{"formula": "bixbyite In2O3", "sg": "Ia-3", "case": "Al on In's site next to Mg on In's site, charge 0, spin 1/2, on the In site with 6 O at a mean 2.18 Å and the In site with 6 O at a mean 2.19 Å, about C1 symmetry, nucleus: Mg with 5 O at 2.01 to 2.28 Å, part of the defect, 2.6 Å from the atom with the most spin", "xc": "DFT-HSE06", "remark": "a lower, rearranged state exists", "C_Q(²⁵Mg) [MHz]": -8.39, "η": 0.69, "net spin within the atom's Voronoi cell [electrons]": -0.004, "site-projected net spin of s character (PAW sphere) [electrons]": -0.002, "site-projected net spin of p character (PAW sphere) [electrons]": -0.001}
{"formula": "4H-SiC", "sg": "P6_3mc, No. 186", "case": "Mg-on-Si substitution complexed with a Mg-on-Si substitution, 4H polytype, charge 0, spin 2, on the hexagonal site of Si and the quasi-cubic site of Si, about C1 symmetry, nucleus: Mg with 4 C at 2.05 to 2.15 Å, part of the defect, 2.09 Å from the atom with the most spin", "xc": "DFT-HSE06", "remark": "a state with opposed spins is lower; the ground state is unsure", "C_Q(²⁵Mg) [MHz]": -13.7, "η": 0.74, "net spin within the atom's Voronoi cell [electrons]": 0.076, "site-projected net spin of s character (PAW sphere) [electrons]": -0.005, "site-projected net spin of p character (PAW sphere) [electrons]": 0.026, "d-orbital spin population in the atom's PAW sphere [electrons]": 0.012}
{"formula": "MgO", "sg": "Fm-3m", "case": "B on Mg's site next to Ti on Mg's site, charge -1, spin 1, about Cs symmetry, nucleus: Mg with 6 O at 1.96 to 2.14 Å, 6.64 Å from the atom with the most spin", "xc": "r2SCAN on HSE06 geometries", "C_Q(²⁵Mg) [MHz]": -9.39, "net spin within the atom's Voronoi cell [electrons]": 0.004}
{"formula": "α-quartz SiO2", "sg": "P3221", "case": "Mg on Si's site next to interstitial Li, charge +1, spin 1, about C2 symmetry, nucleus: Mg with 4 O at 1.87 to 1.96 Å and 1 Li at 2.58 Å, part of the defect, 1.96 Å from the atom with the most spin", "xc": "r2SCAN on HSE06 geometries", "remark": "the ground state is unsure", "C_Q(²⁵Mg) [MHz]": 6.36, "net spin within the atom's Voronoi cell [electrons]": -0.007}
{"formula": "c-BN", "case": "Mg-on-B substitution, charge +1, spin 1, about C3v symmetry, nucleus: Mg with 4 N at 1.82 to 1.85 Å, part of the defect, 1.85 Å from the atom with the most spin", "xc": "DFT-HSE06", "remark": "probably depends on the cell's size", "C_Q(²⁵Mg) [MHz]": -14.5, "η": 0.00, "net spin within the atom's Voronoi cell [electrons]": 0.043, "site-projected net spin of s character (PAW sphere) [electrons]": -0.009, "site-projected net spin of p character (PAW sphere) [electrons]": 0.029, "d-orbital spin population in the atom's PAW sphere [electrons]": 0.019}
{"formula": "θ-Al2O3", "case": "Hf-on-Al substitution complexed with a Mg-on-Al substitution, charge +1, spin 1/2, on the Al site with 6 O at a mean 1.93 Å and the Al site with 6 O at a mean 1.93 Å, about C1 symmetry, nucleus: Mg with 6 O at 1.97 to 2.09 Å, part of the defect, 2.08 Å from the atom with the most spin", "xc": "DD-PBE0 on HSE06 geometries", "remark": "HSE06, which gave the structure, may spread the hole too far", "C_Q(²⁵Mg) [MHz]": 7.74, "net spin within the atom's Voronoi cell [electrons]": -0.003}
{"formula": "zinc-blende GaP", "sg": "F-43m", "case": "Mg on Ga's site next to a vacancy of P, charge -1, spin 1/2, about Cs symmetry, nucleus: Mg with 3 P at 2.52 to 2.55 Å, part of the defect, 3.28 Å from the atom with the most spin", "xc": "PBEsol on HSE06 geometries", "C_Q(²⁵Mg) [MHz]": 5.10, "net spin within the atom's Voronoi cell [electrons]": 0.046}
{"formula": "anatase TiO2", "case": "F-on-O substitution complexed with a Mg-on-Ti substitution, charge 0, spin 1/2, about C2v symmetry, nucleus: Mg with 5 O at 2.03 to 2.17 Å and 1 F at 2.08 Å, part of the defect, 2.17 Å from the atom with the most spin", "xc": "DD-PBE0 on HSE06 geometries", "remark": "this charge is never the stable one", "C_Q(²⁵Mg) [MHz]": 6.61, "net spin within the atom's Voronoi cell [electrons]": -0.001}
{"formula": "β-Ga2O3", "sg": "C2/m, No. 12", "case": "Mg-on-Ga substitution complexed with a Mg-on-Ga substitution, charge +1, spin 3/2, on the Ga site with 6 O at a mean 2.00 Å and the Ga site with 6 O at a mean 2.00 Å, about C1 symmetry, nucleus: Mg with 6 O at 2.01 to 2.15 Å, part of the defect, 3.58 Å from the atom with the most spin", "xc": "DD-PBE0 on HSE06 geometries", "C_Q(²⁵Mg) [MHz]": -4.75, "net spin within the atom's Voronoi cell [electrons]": -0.003}
{"formula": "ZrHfO4", "sg": "Pc, No. 7", "case": "C-on-O substitution complexed with a Mg-on-Hf substitution, polar orthorhombic phase, Hf and Zr in alternate (001) planes, charge -1, spin 1/2, on the O site with 2 Hf and 1 Zr at a mean 2.11 Å, about C1 symmetry, nucleus: Mg with 6 O at 1.96 to 2.44 Å and 1 C at 2.33 Å, part of the defect, 2.33 Å from the atom with the most spin", "xc": "DD-PBE0 on HSE06 geometries", "C_Q(²⁵Mg) [MHz]": -8.59, "net spin within the atom's Voronoi cell [electrons]": 0.015}
{"formula": "wurtzite ZnO", "sg": "P63mc", "case": "Mg on Zn's site next to Sn on Zn's site, charge +1, spin 1/2, about Cs symmetry, nucleus: Mg with 4 O at 1.94 to 2.02 Å, part of the defect, 3.3 Å from the atom with the most spin", "xc": "PBEsol on HSE06 geometries", "remark": "probably depends on the cell's size", "C_Q(²⁵Mg) [MHz]": 7.54, "net spin within the atom's Voronoi cell [electrons]": 0.005}